First-principles data

Ti3Nb3Ge2 (R32) | r²SCAN | V/N: 16.5 Å^3/atom
Cs2BiBr5 (Pnma) | r2SCAN+rVV10 | V/N: 37.0 Å^3/atom